Simulation summary

Q: What does r²SCAN give for the (110) surface plane of GaVO4 (gallium vanadium oxide) (Cmcm) (9.2 Å film)?
A: The surface energy γ is 2.19 J m⁻².

Q: What does PET-OMat-S (machine-learned potential) give for the (001) surface plane of Tb-Ni-Al compound TbNiAl2 (Cmcm) (10.3 Å film)?
A: The surface energy γ is 1.60 J m⁻².

Task: estimate the HSE06 result for the (001) surface plane of Ti-Nb-Mo compound Ti4Nb2Mo (P-1) (18.1 Å film) (remark: doubtful: it includes the strain energy of another functional's geometry).
Answer: surface energy γ 2.30 J m⁻²

Q: What does PET-OMAD-S (machine-learned potential) give for the (001) surface plane of TaV2Si6 (tantalum vanadium silicide) (C222) (6.4 Å film)?
A: The surface energy γ is 2.18 J m⁻².

Task: estimate the GGA-PBEsol result for the (001) surface plane of LiTiSi2O6 clinopyroxene (C2/c) (7.4 Å film) (remark: doubtful).
Answer: surface energy γ 1.53 J m⁻²

Task: estimate the r²SCAN result for the (001) surface of Ba3Pd2Zn4 (C2/m) (8.8 Å film).
Answer: surface energy γ 0.50 J m⁻²

Q: What does GGA-PBEsol give for the (010) surface plane of Ag-Cu-Au-Sn compound AgCu2AuSn2 (Cmcm) (6.3 Å film)?
A: The surface energy γ is 0.66 J m⁻².

Task: estimate the PET-MAD-S 1.6 (machine-learned potential) result for the (10-10) surface plane of Nb-Mo compound NbMo2 (P-3m1) (3.9 Å film).
Answer: surface energy γ 2.84 J m⁻²

Q: What does GGA-PBEsol give for the (110) surface plane of Ir-Rh-Co compound Ir5Rh4Co (P4/mmm) (7.6 Å film)?
A: The surface energy γ is 3.14 J m⁻².

Task: estimate the HSE06 result for the (100) surface plane of Y-Pt-Cu compound YPt2Cu (I4/mmm) (10.2 Å film) (remark: doubtful: it includes the strain energy of another functional's geometry).
Answer: surface energy γ 1.57 J m⁻²

Task: estimate the r²SCAN result for the (11-20) surface plane of NiAs-type TiSe (5.0 Å film).
Answer: surface energy γ 0.93 J m⁻²

Q: What does HSE06 give for the (100) surface of YVO3 (Pnma) (8.4 Å film)?
A: The surface energy γ is 1.40 J m⁻².

Q: What does HSEsol+SOC give for the (100) surface of CaTi2WO8 (C2/m) (10.5 Å film) (remark: doubtful: it includes the strain energy of another functional's geometry)?
A: The surface energy γ is 0.65 J m⁻².

Q: What does r²SCAN give for the (010) surface plane of MgCdS2 (magnesium cadmium sulfide) (Pmc2_1) (7.0 Å film)?
A: The surface energy γ is 0.44 J m⁻².

Task: estimate the GGA-PBEsol result for the (100) surface plane of Ta-Cr-Ru compound Ta6CrRu (I4/mmm) (4.5 Å film).
Answer: surface energy γ 2.85 J m⁻²

Q: What does rMS-RPBEl give for the (11-20) surface plane of AgGaTe2 (silver gallium telluride) (R3m) (6.7 Å film) (remark: doubtful: it includes the strain energy of another functional's geometry)?
A: The surface energy γ is 0.09 J m⁻².